| compound | system | method | remark | total ionization cross section at an incident electron energy of 10 eV [Å²] | total ionization cross section at an incident electron energy of 12 eV [Å²] | total ionization cross section at an incident electron energy of 15 eV [Å²] | total ionization cross section at an incident electron energy of 20 eV [Å²] | total ionization cross section at an incident electron energy of 30 eV [Å²] | total ionization cross section at an incident electron energy of 50 eV [Å²] |
|---|---|---|---|---|---|---|---|---|---|
| gaseous GeMe(SiH3) | name: methyl(silyl)germanium | binary-encounter-Bethe (BEB) theory on Hartree-Fock orbitals with an ωB97M-V threshold | not checked against measurements | 0.617 | 1.48 | 3.05 | 5.89 | 9.49 | 11.6 |
| gaseous SiHI2 | name: diiodosilyl radical | binary-encounter-Bethe (BEB) theory on Hartree-Fock orbitals with an ωB97M-V threshold | not checked against measurements | 0.311 | 1.54 | 4.25 | 7.92 | 11.9 | 14.1 |
| gaseous CoOI | name: iodooxocobalt | binary-encounter-Bethe (BEB) theory on Hartree-Fock orbitals with an ωB97M-V threshold | not checked against measurements; its ionization threshold is unsure; Hartree-Fock's electronic state may differ from DFT's | 0.106 | 0.946 | 2.46 | 4.58 | 7.14 | 8.93 |
| gaseous SiF(NH2) | name: amidofluorosilicon | binary-encounter-Bethe (BEB) theory on Hartree-Fock orbitals with an ωB97M-V threshold | not checked against measurements | 0.0333 | 0.394 | 1.11 | 2.23 | 4.16 | 5.81 |
| gaseous RhS2 | name: rhodium disulfide | binary-encounter-Bethe (BEB) theory on Hartree-Fock orbitals with an ωB97M-V threshold | not checked against measurements; its ionization threshold is unsure; Hartree-Fock's electronic state may differ from DFT's; a ground state's spin is unsure; a species has a lower, rearranged form | 0.154 | 0.954 | 2.64 | 5.37 | 8.79 | 11.3 |
| gaseous BiH2 | name: bismuth dihydride | binary-encounter-Bethe (BEB) theory on Hartree-Fock orbitals with an ωB97M-V threshold | not checked against measurements | 0.373 | 1.07 | 2.41 | 3.95 | 5.60 | 6.25 |
| gaseous Ge(NH2)2 | name: diamidogermanium | binary-encounter-Bethe (BEB) theory on Hartree-Fock orbitals with an ωB97M-V threshold | not checked against measurements; its ionization threshold is unsure | 0.147 | 0.794 | 1.95 | 3.76 | 6.35 | 8.34 |
| gaseous SnFI3 | name: fluorotriiodotin | binary-encounter-Bethe (BEB) theory on Hartree-Fock orbitals with an ωB97M-V threshold | not checked against measurements | 0.00673 | 1.18 | 4.51 | 9.23 | 14.7 | 18.1 |
| gaseous SiH(vinyl) | name: hydrido(vinyl)silicon | binary-encounter-Bethe (BEB) theory on Hartree-Fock orbitals with an ωB97M-V threshold | not checked against measurements | 0.398 | 1.12 | 2.46 | 4.49 | 7.18 | 8.96 |
| gaseous YH(OEt)2 | name: diethoxohydridoyttrium | binary-encounter-Bethe (BEB) theory on Hartree-Fock orbitals with an ωB97M-V threshold | not checked against measurements; Hartree-Fock's electronic state may differ from DFT's | 0.268 | 0.929 | 2.65 | 6.48 | 12.1 | 17.0 |
| gaseous HiPr-fmd | name: N,N'-diisopropylformamidine | binary-encounter-Bethe (BEB) theory on Hartree-Fock orbitals with an ωB97M-V threshold | not checked against measurements | 0.313 | 0.781 | 2.39 | 6.98 | 14.2 | 20.5 |
| gaseous La(vinyl)Cl2 | name: dichloro(vinyl)lanthanum | binary-encounter-Bethe (BEB) theory on Hartree-Fock orbitals with an ωB97M-V threshold | not checked against measurements; Hartree-Fock's electronic state may differ from DFT's | 0.0673 | 0.575 | 3.10 | 6.92 | 11.7 | 15.6 |
| gaseous SnH2(PH3) | name: dihydrido(phosphine)tin | binary-encounter-Bethe (BEB) theory on Hartree-Fock orbitals with an ωB97M-V threshold | not checked against measurements | 0.835 | 1.87 | 3.60 | 6.15 | 9.09 | 10.5 |
| gaseous PFBr | name: bromofluorophosphorus | binary-encounter-Bethe (BEB) theory on Hartree-Fock orbitals with an ωB97M-V threshold | not checked against measurements | 0.144 | 0.391 | 1.48 | 3.18 | 5.57 | 7.44 |
| gaseous AsI3 | name: arsenic triiodide | binary-encounter-Bethe (BEB) theory on Hartree-Fock orbitals with an ωB97M-V threshold | not checked against measurements | 0.236 | 2.18 | 5.94 | 11.0 | 16.3 | 19.2 |
| gaseous BCl(NH2)2 | name: diaminochloroborane | binary-encounter-Bethe (BEB) theory on Hartree-Fock orbitals with an ωB97M-V threshold | not checked against measurements | 0.0207 | 0.291 | 1.32 | 3.33 | 6.46 | 9.16 |